Simulation summary

Compound	System	Method	Remark	Result
V_As near the HfO2/GaAs(110) interface	interface 1, upper (110) surface of GaAs adjoining HfO2: site 5.0 Å within GaAs, bonded to 4 Ga	HISS	one site in one model; a metastable level in HSE06; the same calculation in HSE06 missed its lab check	transition level above valence band of GaAs (+3/+2) 0.28 eV; transition level above valence band of GaAs (+1/0) 1.04 eV; transition level above valence band of GaAs (0/-1) 1.07 eV
Ga-site vacancy near the interface of Al2O3 on GaAs(001) terminated by Ga	0.1 Å deep in GaAs, measured from interface 1 (upper cation-terminated (001) face of GaAs against Al2O3), 2 As + 3 O neighbours	r2SCAN	one site in one model; a metastable level in HSE06; includes a wider rearrangement of the stack; the defect moves or rebonds away from this site; not converged with the cell's size; the same calculation in HSE06 missed its lab check	transition level above valence band of GaAs (+1/0) 0.16 eV